Calculated properties

the reaction Mo(NH2)Br3* → MoBr3* + NH2* on Mo/N-terminated β-Mo2N(001); rev-vdW-DF2 (remark: this method missed its lab check; a reactant or product has no intact minimum; further bonds break past the saddle); activation energy from the adsorbed reactant: 1.06 eV
bond scission of adsorbed SiBrCH₃ that gives CH₃* and SiBr* on Si-terminated MoSi₂(112) with the tetragonal crystal structure; optB88-vdW//rev-vdW-DF2 (remark: the same calculation in rev-vdW-DF2 missed its lab check; the surface itself rearranges); activation energy from the adsorbed reactant: 1.31 eV
Ta(HN(CH₃)₂)(NH)* dissociation to Ta(NH)* + HN(CH₃)₂* on ε-TaN(101̄1) (N-terminated); rev-vdW-DF2 (remark: this method missed its lab check; the barrier may be too low, as DFT didn't follow the whole path; the barrier may be far too high, as the path may not begin at the reactant's lowest pose); activation energy from the adsorbed reactant: 1.12 eV
the reaction CF3CHO* → CF3CO* + H* on Rh(211); rev-vdW-DF2 (remark: this method missed its lab check); activation energy from the adsorbed reactant: 0.29 eV; transition-state energy referenced to the vapour-phase reactant: -1.27 eV
SiCl₃I* → SiCl₂I* + Cl* on the Si-terminated Mo₃Si(110) surface; optB88-vdW//rev-vdW-DF2 (remark: the same calculation in rev-vdW-DF2 missed its lab check; an adsorbed state has a lower form, perhaps behind a barrier; DFT didn't follow the whole path); activation energy from the adsorbed reactant: 0.12 eV
the reaction SiCH3* → CH3* + Si* on Ir(111); RPBE//rev-vdW-DF2; activation energy from the adsorbed reactant: 1.72 eV
SiH₃OH* → SiH₃* + OH* on Mo(321); rev-vdW-DF2 (remark: this method missed its lab check; it probably has a faster way to split); activation energy from the adsorbed reactant: 0.25 eV; transition-state energy referenced to the vapour-phase reactant: -2.15 eV
the reaction AlH(CH3)I* → AlH(CH3)* + I* on Al-terminated γ-TiAl(110); r2SCAN+rVV10//rev-vdW-DF2 (remark: the same calculation in rev-vdW-DF2 missed its lab check; the slab's lower magnetic state isn't used); activation energy from the adsorbed reactant: 0.07 eV; transition-state energy referenced to the vapour-phase reactant: -2.03 eV